First-principles data

We ran rev-vdW-DF2 on a layer of atomically adsorbed F on the Si-terminated PtSi(011) face (axes b < a < c, 10.1 F atoms/nm²) (remark: this method missed its lab check on pure metals; the layer reconstructs the surface, and other reconstructions may be lower; metastable, as a structure with a displaced host atom lies lower) and found that its mean adsorption energy per F atom, F taken from gaseous HF minus ½ H2, negative if exothermic is -1.23 eV.

When a C atom (bonded to 3 H and Al) of intact adsorbed AlMeCl2 on bare TiN(100) (coverage 0.86 per nm²) is calculated with PBEsol ΔSCF on r2SCAN+rVV10 geometries (remark: not checked against measurements), the core-level C 1s binding-energy shift (relative to C bonded to 3 H and Al in gaseous AlMeCl2, after adding the adsorbate-free surface's work function) is -3.09 eV.

When As on Ga's site with added H near the interface of Al2O3 on As-terminated In0.5Ga0.5As(001) (2.3 Å into the In0.5Ga0.5As from interface 1, the upper As-terminated (001) face of In0.5Ga0.5As against Al2O3) is calculated with HISS (remark: one site in one model; one charge is only metastable; the same calculation in HSE06 missed its lab check), the ε(+1/0) − E_VBM, In0.5Ga0.5As is 1.19 eV and the ε(+1/-1) − E_VBM, In0.5Ga0.5As is 0.94 eV.

When AlH3(N(CH3)3)/RuAl(110) (Al/Ru termination) is calculated with detailed balance with unit sticking on RPBE//rev-vdW-DF2 (remark: the same calculation in rev-vdW-DF2 missed its lab check on binding energies), the log10(kd/s⁻¹) for desorption at 200 °C is -11.5, the log10(kd/s⁻¹) for desorption at 300 °C is -6.5 and the log10(kd/s⁻¹) for desorption at 400 °C is -3.1.

We ran binary-encounter-Bethe (BEB) theory on G0W0 levels//ωB97X-D3(BJ) on gaseous AlF3(thf) (name: trifluoro(tetrahydrofuran)aluminium) (remark: not checked against measurements) and found that its kiz (Maxwellian, Te = 2 eV) is 8.9e-17 m³/s, its kiz (Maxwellian, Te = 3 eV) is 1.2e-15 m³/s, its kiz (Maxwellian, Te = 5 eV) is 1.2e-14 m³/s and its kiz (Maxwellian, Te = 10 eV) is 8.5e-14 m³/s.

When Ti2N [P42/mnm] (anti-rutile-type structure, in tension along [100], other stresses relaxed) is calculated with DFT-PBEsol, the true tensile stress at 15% strain is 25.0 GPa, the true tensile stress at 17.5% strain is 27.3 GPa, the true tensile stress at 20% strain is 28.9 GPa, the true tensile stress at 22.5% strain is 30.1 GPa, the true tensile stress at 25% strain is 30.5 GPa and the true tensile stress at 27.5% strain is 30.8 GPa.

When an O atom (bonded to 4 In; 2.70 Å from the defect) at interstitial H (charge -1; as a hydroxyl; nearest metals In at 2.6 Å, In at 2.6 Å, In at 2.9 Å, In at 3.2 Å and In at 3.5 Å) in In-Ga-O in the amorphous phase (In:Ga at. ratio 3:1) is calculated with DFT-r2SCAN (remark: such values missed their lab check; a learned potential made the glass; metals trap two of the electrons, and in HSE06 such forms are almost never as stable as charge +1), the ¹⁷O quadrupole coupling C_Q (eQV_zz/h) is 2.69 MHz and the ηQ is 0.69.

We ran ωB97X-D3(BJ) on gaseous PH(NEtMe)2⁺ (doublet, cation of: bis(ethylmethylamino)phosphine) and found that its zero point energy (ZPE) is 6.381 eV.

When 2H-MoTe2 (P63/mmc) with Br on 6.25% of the Te sites (1.6×10²¹ cm⁻³) (bulk layered crystal, periodic array of neutral dopants, at the undoped r2SCAN+rVV10 lattice, site symmetry m, no spin-orbit coupling) is calculated with TASK on r2SCAN+rVV10 geometries (remark: not checked against measurements; another form is close in energy, and other methods may prefer it), the net magnetisation per impurity atom is 1 μB, the atom-resolved magnetic moment M(Br) is 0.01 μB and the spin magnetic moment on the atoms coordinating Br is 1.57 μB.

We ran RPBE//r2SCAN+rVV10 on the reaction Me* + H* → CH4 (ligand's removal by adsorbed hydrogen; following CH4 → Me* + H*) on bare Ta(110) facet (1.23 nm² cell) (remark: not checked against measurements) and found that its activation barrier is 1.83 eV and its barrier for the back reaction of the adsorbed products is 1.02 eV.

When an O atom (of a hydroxyl; neighbours Ga at 1.86 Å (which has 3 O), Zn at 2.05 Å (4 O); H at 1.005 Å; 1.01 Å from the defect) at an O vacancy holding two H (charge +2; as one H on metal and a hydroxyl; the missing O was bonded to 2 Ga and 2 Zn; nearest metals Ga at 1.7 Å, Ga at 2.3 Å, Zn at 2.4 Å, Zn at 2.5 Å and Ga at 3.5 Å) in Ga-Zn-O in the amorphous phase (Ga:Zn at. ratio 2:1) is calculated with HSE06 on r2SCAN geometries (remark: such values missed their lab check; a learned potential made the glass), the ¹⁷O quadrupole coupling C_Q (eQV_zz/h) is 4.66 MHz and the ηQ is 0.70.

We ran DFT-PBEsol on the band of the antisymmetric Hf-O stretch of O bonded to three Hf and Ru (mixed with the Hf-O stretch of O bonded to two Hf and Ru; the lower in wavenumber of 2 such; 2 modes per cell) at the reacting site after the step O-H* + RuCp2 → O-Ru(C5H5)* + CpH on hydroxylated m-HfO2(-111) surface (OH coverage: 2.3 nm⁻² terminal, 2.3 nm⁻² bridging) (1.3 nm² cell) (remark: not checked against measurements; the product may have lower forms) and found that its IR intensity per cell with the field normal to the surface is 22 km/mol.

We ran PBE0-D3(BJ)/SMD//B3LYP-D4 on the GeH2(OH)-SeGeH3 + Br2 reaction in water (Ge–Se bond oxidation, cluster model of GeSe) (3 further explicit waters, etchant at 1 mol/L, multistep oxidation) (remark: this method missed its lab check) and found that its relative Gibbs energy of the intermediate (bond unbroken, 25 °C, separated reactants = 0) is -27.7 kJ/mol and its free energy of the product complex with respect to the isolated reactants at 25 °C is -86.9 kJ/mol.

We ran PBEsol ΔSCF on r2SCAN geometries on the La–Sc complex (La_Zr–Sc_Hf) in ZrHfO4 [Pc] (polar orthorhombic phase, Hf and Zr in alternate (001) planes, charge 0, atom: Sc with 7 O at 2.01 to 2.31 Å, part of the defect) (remark: such values missed their lab check, which had only other elements) and found that its Sc 2p core-level binding energy shift relative to substitutional Sc on the Hf site in charge state -1 is 0.07 eV.

When cleavage on the (311) plane of Rh [Fm-3m] (cut between atomic planes 1.15 Å apart) is calculated with r2SCAN+rVV10 on r2SCAN geometries (remark: not checked against measurements; r2SCAN probably overstates the clean faces' magnetism), the relaxed cleavage energy (sum over both faces, 1×1 cell) is 6.17 J/m2, the unrelaxed work of separation (both surfaces combined) is 6.40 J/m2 and the rigid-block cohesive strength estimated at the separation of maximum traction in r2SCAN is 35.7 GPa.

When the reaction Si-C + CH3OH → Si-OCH3 + H-C of one molecule with one Si-C bond in hydrogenated amorphous silicon carbide (SiC:H) with 42% H (modelled as Si40C44H60) (at one 1.91 Å bond picked for a low transition state, with the attacked Si bonded to 1 H and 3 C, and the leaving C to 1 H and 3 Si at angles of 101°, 103° and 131° to the bond) is calculated with transition-state theory on r2SCAN+rVV10 (remark: not checked against measurements; the glass is a bond-switching model; no tunnelling or back reaction), the lg A at 25 °C (prefactor A in s⁻¹, incl. ZPVE contribution) is 12.9, the base-10 logarithm of the unimolecular rate constant in s⁻¹ for reaction of the pre-reactive complex at 400 °C is 4.5, the log10(r/s⁻¹) for the per-bond rate r at 400 °C and an equilibrium gas pressure of 1 bar is -7.1, the lg A at 400 °C (prefactor A in s⁻¹, incl. ZPVE contribution) is 12.5, the base-10 logarithm of the unimolecular rate constant in s⁻¹ for reaction of the pre-reactive complex at 900 °C is 7.8 and the log10(r/s⁻¹) for the per-bond rate r at 900 °C and an equilibrium gas pressure of 1 bar is -2.6.